Simulation summary

Q: What does HISS give for oxygen vacancy (V_O) in amorphous indium zinc oxide with In:Zn = 1:1 (average of all samples) (remark: a learned potential made the glass; not checked against measurements; some of its traps are shallow in r2SCAN, and may ionise in a larger cell)?
A: The transition level below conduction band (+2/0, between each charge's most stable site) is -0.08 eV.

Task: estimate the r2SCAN ΔSCF on r2SCAN+rVV10 geometries result for a surface Zn atom (bonded to F, and to C of the adsorbate; 0.4 Å above the adsorbate-free surface's top heavy atom) beside reacted GaMe3 (split into C2H6Ga (on F and O) and CH3 (on Zn)) on fluorinated wurtzite ZnO(10-10), with 11.9 F per nm² (coverage 0.75 per nm²) (remark: its lab check passed, but had no case like this; the surface is metastable, as it has a lower form; other products may be lower).
Answer: core-level Zn 2p3/2 binding-energy shift (relative to the substrate's own line) 1.36 eV, initial-state part of the Zn 2p3/2 shift (relative to the substrate's own line) 0.80 eV and final-state (screening) part of the Zn 2p3/2 shift (relative to the substrate's own line) 0.56 eV

Q: What does LAK ΔSCF on r2SCAN geometries give for an O atom (neighbours Ga at 1.80 Å (which has 4 O), Zn at 1.91 Å (4 O), Ga at 1.97 Å (4 O); 2.47 Å from the defect) at interstitial H (charge -1; as H on metal; nearest metals Ga at 1.6 Å, Zn at 2.1 Å, In at 2.8 Å, Zn at 3.0 Å and Zn at 3.2 Å) in amorphous indium gallium zinc oxide with an atomic ratio of In:Ga:Zn = 1:2:1 (remark: not checked against measurements; a learned potential made the glass; usually not the lowest form at this charge; without the cell's charged background, about 0.2 eV higher per unit of positive charge)?
A: The core-level O 1s binding-energy shift (relative to its element's mean in the defect-free film) is -0.22 eV.

Task: estimate the r2SCAN-D4/SMD//B3LYP-D4 result for the cleavage of the Sc–O bond by H2O2 (O–O bond retained) in water for the ScCl2(H2O)-OSc(OH)2(H2O) cluster model of Sc2O3 (3 added explicit waters, c(etchant) = 1 mol/L, via initial addition of the new group to the metal) (remark: this method missed its lab check; includes the metal's uptake of water; the metal may hold too few waters; forms with a further bridge, which can be much lower, were left out).
Answer: Gibbs energy of the reactant complex relative to the separated reactants (25 °C) -79.1 kJ/mol, Gibbs energy of the first intermediate relative to the separated reactants (with the bond whole and a new group other than water on the metal, 25 °C) -101.3 kJ/mol, Gibbs energy of the second intermediate relative to the separated reactants (with the bond whole and a new group other than water on the metal, 25 °C) -116.4 kJ/mol, Gibbs energy of the third transition state relative to the separated reactants (Sc-O forms, Sc-O breaks and H transfer, 25 °C) -72.8 kJ/mol and Gibbs energy of the product complex relative to the separated reactants (25 °C) -99.3 kJ/mol

Task: estimate the DFT (PBEsol) result for the band of the antisymmetric C-H stretch of CH3 bonded to Si (4 modes per cell) at the reacting site after the step O-H* + SiMe3(NC4H8) → O-SiMe2(NC4H8)* + CH4 on α-cristobalite SiO2(101) with 4.9 single silanols per nm² (1.6 nm² cell) (remark: not checked against measurements; the product may have lower forms; rough, from few k-points).
Answer: infrared intensity (per cell, summed over both in-plane directions) 9.1 km/mol

Task: estimate the r2SCAN+rVV10 result for wurtzite AlN co-doped with Ga (8.33% of cation sites) and La (8.33% of cation sites) (no applied stress, one quasirandom Al40Ga4La4N48 supercell, lowest-energy route found for polarity inversion of 48 f.u., path unconstrained).
Answer: volume per cation site (at the transition state) 22.79 Å³, c/a ratio (at the transition state) 1.627 and computed band gap (at the transition state) 2.8 eV

Task: estimate the DFT (PBEsol) result for diffusion of the pair of substitutional P and a vacancy on Cu sites in bulk θ-CuAl2 (remark: not checked against measurements; a path might leave an antisite behind).
Answer: migration barrier 1.06 eV

Task: estimate the LAK on r2SCAN geometries result for an In atom (neighbours O at 2.13, 2.14, 2.15 and 2.21 Å; nearest metal Zn at 3.13 Å; 2.16 Å from the defect) with the most spin in its sphere at an O vacancy with one H 3.1 Å away (charge 0; as H on metal; the missing O was bonded to 2 In and 2 Ga; the metals nearest to the vacant site are Zn at 2.2 Å, In at 2.2 Å, In at 2.3 Å, In at 2.5 Å and Ga at 3.6 Å) in amorphous In-Ga-Zn oxide (In:Ga:Zn = 3:2:1) (remark: not checked against measurements; a learned potential made the glass; it may ionize in a larger cell; the isotropic part lacks core polarization; this form is never the stable one in HSE06).
Answer: isotropic ¹¹⁵In hyperfine coupling 3416 MHz, principal ¹¹⁵In hyperfine value (smallest in size) 3351 MHz, principal ¹¹⁵In hyperfine value (middle in size) 3356 MHz and principal ¹¹⁵In hyperfine value (largest in size) 3543 MHz

Task: estimate the DLPNO-CCSD(T)/CBS//B3LYP-D4 plus ωB97M-V/SMD solvation result for the aqueous cleavage of the Ge-O bond of GeH3-OH by HF (3 further explicit waters, etchant at 1 mol/L, associative path) (remark: this method missed its lab check; no saddle was found, so a constrained structure stands in for it).
Answer: Gibbs energy of the third transition state relative to the separated reactants (Ge-O breaks, 25 °C) 16.3 kJ/mol

Q: What does ωB97M-V//ωB97X-D3(BJ) give for the homogeneous gas-phase protolytic reaction between MoCl5 and PH3 producing Mo(PH2)Cl4 and HCl (remark: this method missed its lab check on transition metals' reaction enthalpies)?
A: The reaction enthalpy at 298 K is 11.5 kJ/mol, the Gibbs energy of reaction at 100 °C and 1 bar is 13.7 kJ/mol, the Gibbs energy of reaction at 200 °C and 1 bar is 13.9 kJ/mol, the Gibbs energy of reaction at 300 °C and 1 bar is 13.9 kJ/mol and the Gibbs energy of reaction at 400 °C and 1 bar is 13.7 kJ/mol.

Task: estimate the r2SCAN+rVV10 result for the etch step (*Ge)Ge(OH)3 + H2O(g) → *GeH + Ge(OH)4(g) (H2O breaking the last Ge-Ge back bond; once the site has reacted with 2 H2O) on Ge(100)-(2×1), with one H on each dimer atom (1.28 nm² cell).
Answer: zero-point correction to the activation barrier (from the adsorbed state) -0.01 eV, zero-point correction to the transition-state energy (relative to the separated reactants) 0.09 eV and zero-point correction to the adsorption energy before reaction 0.09 eV

Q: What does optB88-vdW//rev-vdW-DF2 give for the elementary step CHN(C)CHCHN* → CHCHN* + CHNC* on CoSi2(110) with mixed Co/Si termination (remark: not checked against measurements; the surface itself rearranges)?
A: The reaction energy (each species adsorbed separately) is -0.31 eV.

Task: estimate the r2SCAN+rVV10 result for the band of the bend of CH bonded to two C and Ru (the 5th highest in wavenumber of 6 such; 2 modes per cell) at the reacting site after the step RuCp2 → Ru(C5H5)* + C5H5* on bare tantalum (110) substrate (1.2 nm² surface cell) (remark: not checked against measurements; the product may have lower forms).
Answer: infrared intensity (per cell, field normal to the surface) 0.9 km/mol

Task: estimate the DFT (r2SCAN) result for Mn on Ti's site in TiSi [Pnma].
Answer: Bader charge of Mn 0.56 e, magnetic moment of Mn 3.21 μB, relaxation volume -1.5 Å³, shortest Mn-Si distance 2.53 Å and shortest Mn-Ti distance 3.18 Å

Q: What does hybrid DFT (HSE06) give for Ir on Zr's site in monoclinic ZrO2 [P21/c] (charge +1, spin 1, about C1 symmetry, nucleus: O with 1 Ir at 1.98 Å and 2 Zr at 2.20 to 2.22 Å, 1.98 Å from the atom with the most spin) (remark: the ground state is unsure)?
A: The net p spin on the atom (in its PAW sphere) is 0.079 electrons.

Q: What does HISS give for a Si vacancy with N in place of C beside it near the interface of nitrided SiO2 on the polar faces of 4H-SiC (3.2 Å into 4H-SiC from interface 1, Si face (0001) of 4H-SiC against nitrided SiO2) (remark: one site in one model; a broken-symmetry spin state; the same calculation in HSE06 missed its lab check)?
A: The transition level above valence band of 4H-SiC (0/-1) is 1.94 eV.

Q: What does HSE06+D3(BJ) give for S on O's site near the interface of amorphous HfO2 on monolayer MoS2 (1.4 Å into the amorphous HfO2 from interface 2, at a site bonded to 3 Hf) (remark: one site in one model; a nearby site is lower; a lower state of another sort isn't counted; includes a wider rearrangement of the stack; its depth differs with its charge; this method missed its lab check)?
A: The effective correlation energy U (charge +3) is -0.80 eV.

Task: estimate the hybrid DFT (HSE06) result for missing O atom near the interface of a HfO2 film on Ge(001) (interface 2 (bottom Ge(001) face against a-HfO2), d = 4.4 Å into the HfO2, site bonded to 3 Hf atoms) (remark: one site in one model).
Answer: net spin moment (charge state +2) 0.00 μB and shortest distance across the vacancy, Hf-Hf (charge state +2) 3.60 Å

Q: What does rev-vdW-DF2 give for AlHCl adsorbed on Al/Ru-terminated RuAl(110)?
A: The shortest bond from adsorbate Al to surface Ru is 2.42 Å, the shortest bond from adsorbate Al to surface Al is 2.87 Å, the shortest bond from adsorbate H to surface Ru is 1.67 Å, the Al-Cl bond length within the adsorbate is 2.10 Å and the Al-H bond length within the adsorbate is 1.99 Å.

Q: What does r2SCAN+rVV10//rev-vdW-DF2 give for the elementary step CHCHCC(O)CH2CH2CC* + O* → CCHCC(O)CH2CH2CC* + OH* on Ir(100) (remark: not checked against measurements)?
A: The reaction energy (each species adsorbed separately) is 0.42 eV.

Q: What does DFT (r2SCAN) give for cubic GaSb (gallium antimonide) [F-43m, No. 216] (under negative hydrostatic pressure)?
A: The volume change (at 0.8% mean linear strain) is 2.4 %, the volume change (at 2% mean linear strain) is 6.1 %, the volume change (at 4% mean linear strain) is 12.5 %, the volume change (at 6% mean linear strain) is 19.1 %, the volume change (at 8% mean linear strain) is 26.0 % and the volume change (at 10% mean linear strain) is 33.1 %.

Task: estimate the DFT (r2SCAN) result for the C(O) defect in MgO (magnesium oxide) (net spin moment: 1 μB for charge +3, 2 μB for charge +2, metastable defect configuration for charge +3) (remark: it has rearranged away from the named sites; one charge is never the lowest (negative U); one vibration describes it poorly; from an extrapolated curve; such values missed their lab check).
Answer: Huang Rhys factor (charge +3, from the geometry of charge +2) 54

Task: estimate the r2SCAN+rVV10 result for the reaction O-H* + O-HfBr3* → (O)2HfBr2* + HBr (later ligand exchange; following O-H* + HfBr4 → O-HfBr3* + HBr; the grafted Hf is bonded to two O and one OH of the surface) on hydroxylated m-HfO2(-111) with 2.3 terminal and 2.3 bridging OH groups per nm² (1.31 nm² supercell) (remark: this method missed its lab check on barriers; a lower path may exist; other bonds change too; the path ends above the lowest product, and the step's own rise may be far lower; the saddle may be that of another motion).
Answer: overall barrier (largest rise from any state to a later one, desorption included) 2.54 eV

Q: What does DD-PBE0 on HSE06 geometries give for Si on Al's site next to a vacancy of N in wurtzite AlN [P63mc] (charge -1, spin 1/2, about Cs symmetry, nucleus: Al with 4 N at 1.89 to 1.91 Å, 3.33 Å from the atom with the most spin, mean of 2 alike)?
A: The quadrupole coupling eQVzz/h of ²⁷Al is -2.40 MHz and the net spin on the atom (in its Voronoi cell) is 0.006 electrons.